First-principles data

| formula | symmetry | case | functional | atomic volume [Å³ per atom] |
|---|---|---|---|---|
| Fe4PtAl2 | R-3m | P = 2 GPa | EAM (force field) | 12.3 |